Simulation summary

rev-vdW-DF2 predicts that C₁₀H₄Cl₅NO₂S (P1̄, No. 2) (uniaxially strained by -3% along [001]) has a strain energy E_s of 0.437 meV/atom and a uniaxial stress (+ tensile, − compressive) of -0.322 GPa.

PET-MAD-S 1.6 (machine-learned potential) gives Hf2 Hg3 Rh1 (P4mm, No. 99) (remark: without LO-TO splitting) a highest-frequency Γ mode without LO–TO splitting of 172 cm-1.

r2SCAN+SOC predicts that TiAu4 (Pnma) (+1.5% biaxial strain in the (001) plane) has a DOS within ~0.4 eV of E_F of 0.428 states/eV per atom.

DFT-r2SCAN gives Li2 O3 U1 (C2/m, No. 12) (remark: doubtful: it includes the strain energy of another functional's geometry) a formation enthalpy of -2.76 eV/atom.

r2SCAN-L gives Hf1 Se6 Te2 Zr3 (P3m1, No. 156) (at 4.5 GPa) a DOS within ~0.4 eV of E_F of 0.214 states/eV per atom.

MACE-MPA-0 (machine-learned potential) gives Nb4Mn2Ir4NiPtAl4 (I-42m) a bulk modulus B_0 of 221 GPa.

DFT-PBEsol gives Fe6 Ga2 N1 (P4/mmm, No. 123) ((001) biaxial strain, ε = +1.6%) a strain along the (001) plane normal of -2.445 %.

AM05 gives Co2 Nb1 (P6₃/mmc, No. 194) (uniaxially strained by -1.5% along [0001]) a magnetic moment per atom of 0.28 μ_B/atom.

DFT (LDA) predicts that CoAu2CuBi2 (C2/m) has a DOS within ~0.4 eV of E_F of 0.710 states/eV per atom and a highest spin magnetic moment among all atomic sites of 0.994 μB.

DFT-r2SCAN predicts that In4 N1 Sb3 (R3m, No. 160) (at 4.5 GPa) has a DOS within ~0.2 eV of E_F of 0.154 states/eV per atom.

DFT-PBEsol gives Au1 Br6 Ta1 (R3̄, No. 148) a formation enthalpy of -0.77 eV/atom.

revTPSS predicts that Co1 Cu1 Ni1 Ti1 (F4̄3m, No. 216) has a formation enthalpy of -0.08 eV/atom.

r2SCAN+D3(BJ) predicts that silicon(II) sulfide (Cmc2₁, No. 36) (uniaxially strained by +2.25% along [100]) has an atomic volume of 22.3 Å³ per atom.

DFT-r2SCAN predicts that a two-dimensional crystal of cadmium dibromide has an average nearest-neighbor distance ⟨d_NN⟩ of 2.797 angstrom, a separation of the outermost nuclei along the surface normal of 3.135 angstrom, a lattice constant a of 4.012 angstrom and an average Br-site bond length (3 nearest neighbors) of 2.797 angstrom.

DFT-PBEsol predicts that Ir1 Pt12 Rh2 (I4/m, No. 87) (at 20 GPa) has an atomic volume of 13.9 Å³ per atom.

r2SCAN+D3(BJ) predicts that Br1 C3 Cl3 N2 S3 (P2₁/m, No. 11) has a m_e* of 4.40 m_0.